First-principles data

We ran r²SCAN+rVV10 and r²SCAN on SnBSe₃ [P1, triclinic] and found that its strongest infrared line is 544 cm-1, its strongest infrared line's intensity is 148 km/mol, its total infrared intensity is 1114 km/mol and its highest polar longitudinal frequency is 649 cm-1.
We ran r2SCAN meta-GGA on Sr₂PtHfO₆ [C2/m, monoclinic] and found that its strongest infrared line is 599 cm-1, its strongest infrared line's intensity is 2333 km/mol, its total infrared intensity is 10421 km/mol and its highest polar longitudinal frequency is 764 cm-1.